initially bare Mo(110), after adsorbing 10.7 N per nm², 0.84 nm² cell by r2SCAN+rVV10 (remark: a rebuilt layer, which a real surface needn't reach; from a provisional projection) -> avg. ICOHP(Mo–Mo) of intact backbonds before modification (lifted surface Mo bound to 3 added N) -2.23 eV, average ICOHP of the intact back bonds to Mo after modification, for a lifted surface Mo atom bonded to 3 added N -1.35 eV